Computed values

| Formula | Space group | Functional | Result |
|---|---|---|---|
| Ba6Ca2Ru3TaO18 | Cm, monoclinic | DFT-r2SCAN | electron effective mass along b 1.4 mₑ |
| C13H19AlCl2N2 | C2/c, monoclinic | r²SCAN+rVV10 | me* along [101] 9.5 mₑ; electron effective mass along b 20 mₑ |